DFT results

Compound  Space group  Case  Theory  Result
carbon dioxide (CO$_{2}$)  #64  under 1 GPa pressure  DFT-HSE06  effective mass of electrons 0.72 m₀
Ca1 Co2 Si1 Y1  #44  -  PBEsol+DMFT  theoretical band gap 0.00 eV